With PBEsol+D3(BJ), we obtain for a sheet of Ga2TeSe (R3m) (2 layers) (remark: doubtful) a valence band maximum below the vacuum level of 4.87 eV.
With PBE+D3(BJ), we obtain for a 2D slab of InGaSe₂ (P-3m1) (3-layer stack) a cleavage energy E_cl of 0.30 J/m^2.